Calculated properties

Crystal & Space group & Case & Method & Remark & Result & measured \\
\hline
Sc2InGaO6 & R3 & - & DFT-PBEsol & - & lattice parameter a 5.289 angstrom; lattice constant c 14.15 angstrom; theoretical density 5.383 g cm⁻³; avg. NN distance r$_{NN}$ 2.021 angstrom; shortest O–neighbor distance in the first coordination shell 1.964 angstrom; largest O–ligand distance in the first coordination shell 2.288 angstrom & - \\
orthorhombic TiCuAl$_{2}$ & Imm2 & under uniaxial strain of +1.5% in the [010] direction & DFT-PBE & - & lattice parameter a 2.733 angstrom; b-axis length 9.002 angstrom; lattice constant c 4.944 angstrom; theoretical density 4.515 g cm⁻³; avg. NN distance r$_{NN}$ 2.666 angstrom; shortest Cu–neighbor distance in the first coordination shell 2.644 angstrom & - \\
tetragonal BaCaHf$_{2}$O$_{6}$ & P4/mmm & pressure: 9 GPa & DFT-PBE & - & lattice parameter a 5.787 angstrom; lattice constant c 4.087 angstrom; theoretical density 7.649 g cm⁻³; avg. NN distance r$_{NN}$ 2.211 angstrom; shortest O–neighbor distance in the first coordination shell 2.043 angstrom; largest O–ligand distance in the first coordination shell 2.046 angstrom & - \\
hexagonal Au$_{2}$HgSn & P$\bar{6}$m2 & pressure: 0.5 GPa & DFT (LDA) & - & lattice parameter a 4.246 angstrom; lattice constant c 16.59 angstrom; theoretical density 13.71 g cm⁻³; avg. NN distance r$_{NN}$ 2.782 angstrom & - \\
MnS & R-3m & -1.6% biaxial strain in the (0001) plane & DFT-PBEsol & - & lattice parameter a 3.515 angstrom; lattice constant c 8.782 angstrom; theoretical density 4.612 g cm⁻³; avg. NN distance r$_{NN}$ 2.502 angstrom; shortest Mn–neighbor distance in the first coordination shell 2.502 angstrom; largest Mn–ligand distance in the first coordination shell 2.502 angstrom & unstrained MnS (Fm-3m): density 4 g/cm³ \\
rhombohedral Ga$_{2}$Al$_{2}$Sb$_{3}$As & R3m & under biaxial strain of +0.5% in the (11$\bar{2}$0) plane & DFT-PBE & - & lattice parameter a 4.348 angstrom; lattice constant c 42.22 angstrom; theoretical density 4.584 g cm⁻³; avg. NN distance r$_{NN}$ 2.619 angstrom; shortest Ga–neighbor distance in the first coordination shell 2.507 angstrom; largest Ga–ligand distance in the first coordination shell 2.690 angstrom & - \\
trigonal ordered AlP$_{0.5}$As$_{0.5}$ & P3m1 & under uniaxial strain of -2.4% in the [0001] direction & DFT-PBEsol & - & lattice parameter a 3.954 angstrom; lattice constant c 6.307 angstrom; theoretical density 3.108 g cm⁻³; avg. NN distance r$_{NN}$ 2.379 angstrom; shortest As–neighbor distance in the first coordination shell 2.426 angstrom; largest As–ligand distance in the first coordination shell 2.436 angstrom & - \\
rhombohedral ordered In$_{0.5}$Ga$_{0.5}$O & R3m & - & rev-vdW-DF2 & - & lattice parameter a 3.210 angstrom; lattice constant c 21.89 angstrom; theoretical density 5.522 g cm⁻³; avg. NN distance r$_{NN}$ 1.984 angstrom; shortest distance between gallium and a neighbouring atom 1.833 angstrom & - \\
tetragonal ordered CoGe$_{0.4}$Si$_{0.6}$ & P4/mmm & - & DFT-PBE & - & lattice parameter a 2.790 angstrom; lattice constant c 14.78 angstrom; theoretical density 7.564 g cm⁻³; avg. NN distance r$_{NN}$ 2.425 angstrom; shortest Ge–neighbor distance in the first coordination shell 2.527 angstrom; largest Ge–ligand distance in the first coordination shell 3.158 angstrom & - \\
trigonal Cd$_{3}$Be$_{3}$SSe$_{5}$ & P3m1 & under biaxial strain of -1.5% in the (0001) plane & DFT-PBE & - & lattice parameter a 3.890 angstrom; lattice constant c 20.23 angstrom; theoretical density 4.956 g cm⁻³; avg. NN distance r$_{NN}$ 2.337 angstrom; shortest Se–neighbor distance in the first coordination shell 2.208 angstrom; largest Se–ligand distance in the first coordination shell 2.636 angstrom & - \\
orthorhombic copper germanium selenide & - & under biaxial strain of -0.5% in the (001) plane & DFT-r2SCAN & - & lattice parameter a 3.966 angstrom; b-axis length 11.67 angstrom; lattice constant c 5.574 angstrom; theoretical density 5.621 g cm⁻³; avg. NN distance r$_{NN}$ 2.383 angstrom; shortest Se–neighbor distance in the first coordination shell 2.372 angstrom & Cu2GeSe3 (Imm2): a = 5.55 Å (on the paper's own axes); unstrained Cu2GeSe3 (Imm2): density 5.57 g/cm³ \\
hexagonal vanadium mononitride & P6$_{3}$/mmc & under biaxial strain of +1% in the (0001) plane & DFT-PBE & - & lattice parameter a 2.778 angstrom; lattice constant c 10.55 angstrom; theoretical density 6.115 g cm⁻³; avg. NN distance r$_{NN}$ 2.073 angstrom; shortest V–neighbor distance in the first coordination shell 2.070 angstrom; largest V–ligand distance in the first coordination shell 2.084 angstrom & unstrained VN (Fm-3m): density 6.13 g/cm³ (298 K) \\
IrNiSi2 & Pmn21 & +3% biaxial strain in the (001) plane & DFT-PBE & - & lattice parameter a 3.581 angstrom; b-axis length 5.424 angstrom; lattice constant c 5.762 angstrom; theoretical density 9.114 g cm⁻³; avg. NN distance r$_{NN}$ 2.383 angstrom; shortest Si–neighbor distance in the first coordination shell 2.382 angstrom & - \\
InAlN2 & P3m1 & +0.8% biaxial strain in the (0001) plane & DFT-PBEsol & - & lattice parameter a 3.334 angstrom; lattice constant c 5.423 angstrom; theoretical density 5.402 g cm⁻³; avg. NN distance r$_{NN}$ 1.959 angstrom; shortest In–neighbor distance in the first coordination shell 2.100 angstrom; largest In–ligand distance in the first coordination shell 2.180 angstrom & - \\
TaNbN2 & P3m1 & -2% uniaxial strain along [11-20] & DFT-PBEsol & - & lattice parameter a 2.951 angstrom; lattice constant c 16.68 angstrom; theoretical density 12.12 g cm⁻³; avg. NN distance r$_{NN}$ 2.182 angstrom; shortest Ta–neighbor distance in the first coordination shell 2.178 angstrom; largest Ta–ligand distance in the first coordination shell 2.206 angstrom & - \\
NiO & Fm-3m & - & rev-vdW-DF2 & not the ground state & lattice parameter a 4.152 angstrom; theoretical density 6.930 g cm⁻³; avg. NN distance r$_{NN}$ 2.076 angstrom; shortest Ni–neighbor distance in the first coordination shell 2.076 angstrom; largest Ni–ligand distance in the first coordination shell 2.076 angstrom & a = 4.177 Å (fcc), density 6.8 g/cm³ (crystallised) \\
tetragonal TlCuTiN$_{2}$ & P$\bar{4}$m2 & - & DFT-PBEsol & - & lattice parameter a 3.589 angstrom; lattice constant c 6.238 angstrom; theoretical density 7.104 g cm⁻³; avg. NN distance r$_{NN}$ 2.170 angstrom & - \\
cubic Sr$_{2}$PbSnO$_{6}$ & Fm$\bar{3}$m & - & DFT-r2SCAN & - & lattice parameter a 8.300 angstrom; theoretical density 6.937 g cm⁻³; avg. NN distance r$_{NN}$ 2.221 angstrom & - \\
In8Te3Se3S2 & P3m1 & -2.4% uniaxial strain along [1-100] & PBE+D3(BJ) & - & lattice parameter a 4.043 angstrom; lattice constant c 33.91 angstrom; theoretical density 5.459 g cm⁻³; avg. NN distance r$_{NN}$ 2.690 angstrom; shortest S–neighbor distance in the first coordination shell 2.570 angstrom; largest S–ligand distance in the first coordination shell 2.592 angstrom & - \\
tetragonal YSc$_{2}$InN$_{4}$ & I$\bar{4}$m2 & under biaxial strain of +2.4% in the (110) plane & DFT-PBE & - & lattice parameter a 4.708 angstrom; lattice constant c 9.561 angstrom; theoretical density 5.483 g cm⁻³; avg. NN distance r$_{NN}$ 2.302 angstrom; shortest Sc–neighbor distance in the first coordination shell 2.260 angstrom; largest Sc–ligand distance in the first coordination shell 2.357 angstrom & - \\
Cs2PdI2F4 & #12 & +1.2% (010) biaxial strain & DFT-PBE & - & lattice parameter a 11.01 angstrom; b-axis length 7.360 angstrom; lattice constant c 8.925 angstrom; theoretical density 3.981 g cm⁻³; avg. NN distance r$_{NN}$ 2.406 angstrom; shortest I–neighbor distance in the first coordination shell 2.868 angstrom & - \\
trigonal ordered WSe$_{1.25}$Te$_{0.75}$ & P3m1 & under biaxial strain of -2.4% in the (0001) plane & PBE+D3(BJ) & - & lattice parameter a 3.279 angstrom; lattice constant c 26.53 angstrom; theoretical density 10.17 g cm⁻³; avg. NN distance r$_{NN}$ 2.574 angstrom; shortest Se–neighbor distance in the first coordination shell 2.527 angstrom; largest Se–ligand distance in the first coordination shell 2.537 angstrom & - \\
orthorhombic GeWO$_{5}$ & Pmma & under uniaxial strain of +0.5% in the [100] direction & DFT-PBE & - & lattice parameter a 6.800 angstrom; b-axis length 3.730 angstrom; lattice constant c 6.161 angstrom; theoretical density 7.152 g cm⁻³; avg. NN distance r$_{NN}$ 1.899 angstrom; shortest Ge–neighbor distance in the first coordination shell 1.865 angstrom & - \\
cubic EuPtCu$_{12}$ & Fm$\bar{3}$c & - & PBE+U & - & lattice parameter a 11.77 angstrom & - \\